Compound; Space group; Method; DOS at the Fermi level [per eV per atom]
Y3CrPd12; P4/mmm; r²SCAN; 0.58
SrAgIn₂; R3̄m; r²SCAN; 0.39